Simulation summary

- V3Cr5 in Cmmm: r2SCAN meta-GGA atomic volume 12.8 Å3/atom
- RhZnSn in P4/nmm: r2SCAN meta-GGA Rh 4d contribution to N(E_F) in states per eV per Rh atom 0.45, Zn 3d contribution to N(E_F) in states per eV per Zn atom 0.009, Sn 5s contribution to N(E_F) in states per eV per Sn atom 0.094, Sn 5p contribution to N(E_F) in states per eV per Sn atom 0.33